At the revTPSS level, pyrite-type GeN2(001) in Pa-3, No. 205 (11.7 Å film) shows a VBM depth below vacuum of 4.92 eV.